Computed values

r²SCAN predicts that tetragonal MgHgSe2 in #122 has a lattice constant a of 6.042 angstrom and a unit-cell parameter c of 12.19 angstrom.
r2SCAN-L gives Si_{Ga} in triclinic In3GaNAs3 in #1 (1 out of 4) (remark: doubtful: it includes the strain energy of another functional's geometry) a substitutional energy of 0.39 eV.
r²SCAN predicts that the (010) surface of Sc4CN in C2/m (6.5 Å film) has a work function Φ of 3.08 eV.
HSE predicts that the (11-20) facet of hexagonal RuNi2Cu in #187 (film thickness 3.8 Å) has a mean density of states in a window of roughly ±0.2 eV centred on EF of 0.286 states/eV per atom, a spin polarization near the Fermi level of 12.07 % and a largest local magnetic moment (spin contribution) of 1.693 μB.
optB88-vdW gives tetragonal CaLa4Au5 in #123 a theoretical band-gap energy of 0.00 eV.
HSE12s predicts that the (100) facet of tetragonal K2NaTiOF5 in #107 (film thickness 11.7 Å) has a theoretical smallest direct gap of 6.363 eV.
GGA-PBEsol predicts that trigonal CrV2MoN4 in #156 (remark: without LO-TO splitting) has a highest phonon wavenumber at q = 0 (without LO–TO splitting) of 680 cm^-1.
GGA-PBEsol predicts that the (010) surface of Au8CuGe2 in C2/m (16.0 Å film) has a surface energy of 0.96 J m-2.
r²SCAN gives VCuAl in P4/nmm a mean density of states in a window of roughly ±0.2 eV centred on EF of 0.498 states/eV per atom.
r²SCAN gives In substituting for Al in CaAuAl in P4/nmm (1 in 8) a mean density of states in a window of roughly ±0.4 eV centred on EF of 0.426 states/eV per atom.
PET-MAD-S 1.6 (machine-learned potential) gives rhombohedral V2GaC in #166 a lowest q = 0 optical phonon frequency ν_opt (minus sign if imaginary) of 133.8 cm^-1.
vdW-DF2 predicts that the (100) facet of orthorhombic SrLa7 in #71 (film thickness 9.2 Å) has a mean density of states in a window of roughly ±0.2 eV centred on EF of 1.807 states/eV per atom.